crystal  system  functional  remark  net spin moment, q = +1 [Bohr magnetons]  O–O bond length, the shortest bond of the O atom, in charge state +1 [angstrom]  IAO charge of the O atom, charge state +1 [e]  maximum on-site spin moment from Hirshfeld partitioning, on O, charge state +1 [Bohr magnetons]
interstitial O near the amorphous-SiO2-on-amorphous-InGaZnO4 interface (model 2)  distance to interface 2 = 5.2 Å, in a-InGaZnO4, CN(O) = 1 at q = +2, CN(Si) = 1 and CN(Zn) = 2 at q = -2  HSE06  one site in one model; its depth differs with its charge  1  1.295  -0.22  0.58